First-principles data

K2BaIrO4 (#119), ε_biax = +1% in the (001) plane by hybrid DFT (HSE06) => volume 18 Å³ per atom